First-principles data

Compound, Space group, Case, Theory, Remark, Photon energy at α = 1 × 10⁴ cm⁻¹ including spin-orbit coupling (SOC) [eV]
PtAs2, Pa-3, "gap: HSE06, wavelength: 589, thickness: 500", "PBE with spin-orbit coupling, by independent particles and with the shift to HSE06's gap, where absorption reaches 1 per μm", "by direct transitions alone, 0.77 eV above the indirect gap", 1.41
Ba2OTe, "P4/nmm, No. 129", "gap: HSE06, wavelength: 589, thickness: 500", "r²SCAN with spin-orbit coupling, by independent particles and with the shift to HSE06's gap, where absorption reaches 1 per μm", -, 2.64
IRaTe, "P4bm, No. 100", "gap: HSE06, wavelength: 589, thickness: 500", "r²SCAN with spin-orbit coupling, by independent particles and with the shift to HSE06's gap, where absorption reaches 1 per μm", "by direct transitions alone, 0.06 eV above the indirect gap", 1.44
Zn6Ge3Se5S7, Cm, "gap: HSE06, wavelength: 589, thickness: 500", "r²SCAN with spin-orbit coupling, by independent particles and with the shift to HSE06's gap, where absorption reaches 1 per μm", -, 3.06